tetragonal CsRbCdZrO4 [#82] / MACE-MPA-0 (machine-learned potential) (remark: doubtful: the cell and its end members may not have kept one structure) / energy of mixing from Rb2CdZrO4 and Cs2CdZrO4 in the I-4 structure: 8.558 meV/atom